Ti<sub>4</sub>HfN<sub>5</sub> (space group C2/m, No. 12) by r²SCAN => magnetic moment 0.00 μB/atom
Zr<sub>2</sub>YN (space group P-3m1, No. 164) by r²SCAN => magnetic moment 0.00 μB/atom
V<sub>4</sub>Ga<sub>3</sub>FePb<sub>4</sub>Sr<sub>4</sub>O<sub>24</sub> (space group P-43m, No. 215) by HSE06 => magnetic moment 0.00 μB/atom
AlY<sub>2</sub>Ge (space group P2<sub>1</sub>/m, No. 11) by r²SCAN (remark: the magnetic order is undecided) => magnetic moment 0.11 μB/atom
RhScGe (space group Pnma, No. 62) by r²SCAN => magnetic moment 0.00 μB/atom
ZnSc<sub>4</sub>HfAs<sub>6</sub>O<sub>24</sub> (space group Cm, No. 8) by r²SCAN => magnetic moment 0.00 μB/atom
Al<sub>6</sub>Mg<sub>4</sub>O<sub>13</sub> (space group I-43m, No. 217) by r²SCAN => magnetic moment 0.00 μB/atom
V<sub>3</sub>TiO<sub>4</sub> (space group P-4m2, No. 115) by r²SCAN (remark: the magnetic order is undecided) => magnetic moment 0.00 μB/atom
CuCdAlTe3 (space group Cm) by r²SCAN+rVV10 => magnetic moment 0.00 μB/atom
Ti10Ga4Sn3 (space group Pmma) by r²SCAN (remark: the magnetic order is undecided) => magnetic moment 0.00 μB/atom
CoSc<sub>4</sub>Sb<sub>4</sub> (space group P-43m, No. 215) by r²SCAN => magnetic moment 0.00 μB/atom
disilver sulfide (space group Fd-3m, No. 227) by r²SCAN => magnetic moment 0.00 μB/atom
Zn4In3Ga3As6Te4 (space group Pc) by r²SCAN+rVV10 => magnetic moment 0.00 μB/atom
RbKHfO<sub>4</sub> (space group C2/c, No. 15) by r²SCAN => magnetic moment 0.00 μB/atom
Mn2CrSbO6 (space group R3) by r²SCAN+U => magnetic moment 0.00 μB/atom
Ca3CdZnAs2S2 (space group P2/m) by r²SCAN+rVV10 => magnetic moment 0.00 μB/atom
TlRhO<sub>4</sub>H<sub>2</sub> (space group C2/c, No. 15) by r²SCAN+rVV10 => magnetic moment 0.00 μB/atom
Nb<sub>2</sub>PSe<sub>2</sub> (space group R-3m, No. 166) by r²SCAN (remark: the magnetic order is undecided) => magnetic moment 0.04 μB/atom
Re2PtC (space group P63/mmc) by r²SCAN => magnetic moment 0.00 μB/atom
CoSeO3·H2O (space group P21/c) by r²SCAN+U+rVV10 => magnetic moment 0.00 μB/atom
Pt3Ga2GeSi3 (space group Imm2) by r²SCAN => magnetic moment 0.00 μB/atom
Sn<sub>3</sub>Zr<sub>3</sub>MgO<sub>13</sub> (space group P6<sub>3</sub>, No. 173) by HSE06 => magnetic moment 0.00 μB/atom
NiPd4Pt8Al (space group R-3m) by r²SCAN => magnetic moment 0.00 μB/atom
Na<sub>2</sub>Ba<sub>4</sub>C<sub>12</sub>H<sub>7</sub> (space group P3m1, No. 156) by r²SCAN+rVV10 => magnetic moment 0.00 μB/atom